Simulation summary

Formula, Space group, Case, Functional, Result
Rb2Cu2ZrS4, P-1, "Ba substituting for Rb, 1 in 6", r²SCAN+SOC, substitutional energy -1.03 eV
tetragonal Sn3Sb2As(1 1 0) surface, I4/mmm, 12.0 Å thick layer, r2SCAN meta-GGA, work function φ 4.62 eV